DFT results

DFT (r2SCAN) predicts that a neutral vacancy on the tin sublattice (VSn) in S5Sn4 (I4/m, no. 87) (36-atom cell) has an average outward breathing displacement of the defect's nearest neighbours of 0.156 angstrom and a maximum change in position of a host atom of 0.304 angstrom. DFT (r2SCAN) gives neutral antisite cobalt on the phosphorus sublattice (CoP) in CoPTe (Pmn21, no. 31) (24-atom cell) an average outward breathing displacement of the defect's nearest neighbours of 0.006 angstrom and a maximum change in position of a host atom of 0.170 angstrom.